crystal, space group, system, theory, remark, highest zone-center phonon frequency [cm⁻¹]
InYAl₂N₄, P3m1, -, MACE-MPA-0 (machine-learned potential), without LO-TO splitting, 729
BaOsGeO6, P312, -, SevenNet-l3i5 (machine-learned potential), without LO-TO splitting, 716
CdHg₅SSe₅, P3m1, -, DFT-PBEsol, without LO-TO splitting, 251
C₁₀H₆O₆, C2/c, at 1 GPa, PET-OMAD-S+D3(BJ) (machine-learned potential), without LO-TO splitting, 3209
La2FeIr4Pb3, P-4m2, -, DFT-r2SCAN, without LO-TO splitting, 184
Zn₅HgS₄Se₂, P3m1, -, Stillinger-Weber (force field), without LO-TO splitting, 458
BaMgC2N4, R-3m, -, DFT-PBEsol, without LO-TO splitting, 2204
SrNiSn2Ge, I4mm, -, HISS, without LO-TO splitting, 235
Co2Pt7, P-31m, -, EAM (force field), without LO-TO splitting, 222
Mn₂SeTe, P3m1, -, HISS, not the ground state; without LO-TO splitting, 215
CdTlSbS, R3m, -, MACE-MPA-0 (machine-learned potential), without LO-TO splitting, 207
TiNbGaC, P6̄m2, -, DFT-HSE06, without LO-TO splitting, 668
TaRuN, P4/nmm, -, MACE-MPA-0 (machine-learned potential), doubtful: it relaxed to a cell whose proportions differ from the given one's by over 8%; without LO-TO splitting, 380
Au₂Pb, Fd3̄m, -0.5% biaxial strain in the (001) plane, DFT-r2SCAN, without LO-TO splitting, 176
As₄SO₇, P1̄, -, SevenNet-0+D3(BJ) (machine-learned potential), without LO-TO splitting, 900
MgPb₂SSe₂, Cmc2₁, -, PET-OMat-S (machine-learned potential), without LO-TO splitting, 293